{"formula": "Si0.5Ge0.5(100), with OH on each dimer's Si and H on its Ge, on alternate sides of the row, after replacing 3.3 OH per nm² by Cl", "case": "reaction OH(surface) + HCl(g) → Cl(surface) + H2O(g), 1.23 nm² supercell", "xc": "HSE06//r²SCAN+rVV10", "remark": "r2SCAN+rVV10 missed its lab check on metals; one random arrangement of the alloy", "coverage-averaged reaction energy, 0 → this coverage [eV]": -0.23, "mean ΔE_rxn from 2.4 nm⁻² up to this coverage [eV]": -0.21}
{"formula": "Si(110), with one H on each top Si atom, after replacing 7.2 H per nm² by F", "case": "reaction H(surface) + 1/2 F2(g) → F(surface) + 1/2 H2(g), 1.25 nm² cell", "xc": "RPBE//r²SCAN+rVV10", "remark": "r2SCAN+rVV10 missed its lab check on metals", "coverage-averaged reaction energy, 0 → this coverage [eV]": -3.48}
{"formula": "α-cristobalite SiO2(101) with 4.9 F per nm², after adsorbing 2.5 HF per nm²", "case": "reaction HF(g) → HF(surface, split or whole), 1.63 nm² cell", "xc": "r²SCAN+rVV10", "remark": "not checked against measurements; a rebuilt layer, which a real surface needn't reach", "coverage-averaged reaction energy, 0 → this coverage [eV]": -0.61, "mean ΔE_rxn from 1.2 nm⁻² up to this coverage [eV]": -0.71}
{"formula": "clean Al(111) surface after uptake of 1.2 F atoms/nm²", "case": "reaction 1/2 F2(g) → F(surface), 0.83 nm² supercell", "xc": "r²SCAN+rVV10", "remark": "this method missed its lab check", "coverage-averaged reaction energy, 0 → this coverage [eV]": -4.20}